Computed values

YScAgCu (space group F-43m) | DFT-PBEsol | formation energy from the elements: -0.24 eV per atom
WMo2Cr (space group P4mm), Re_{W} defect, on 1 of 8 sublattice sites | DFT-PBEsol | substitutional energy: 0.10 eV
TaRu2Ge, (100) slab, approximately 8 Å thick, indexed in the ordered unit cell, with Fe on the outermost Ru sites | DFT (LDA) | work function Φ: 4.65 eV
La2Pd6B (space group P-3m1), (0001) slab, 15.9 Å thick layer | HSE12s (remark: doubtful: it includes the strain energy of another functional's geometry) | surface energy γ: 0.85 J m-2
TiNb2C2 (space group C2/c), (110) surface, 4.4 Å film | DFT (r2SCAN) | theoretical energy band gap: 0.00 eV
Ta2MnSe4 (space group P-1), neutral Ta vacancy, 28-atom cell | PBEsol+DMFT | largest screened d-shell local moment in the paramagnetic phase: 4.172 μB | largest instantaneous d-shell magnetic moment: 4.247 μB
MgGaNO (space group Pca21) | HISS | theoretical minimum direct band gap: 4.256 eV
In2SbBi (space group I-42d), (1 1 0) slab, 9.4 Å thick layer | SCAN (remark: doubtful: it includes the strain energy of another functional's geometry) | surface energy γ: 0.41 J m-2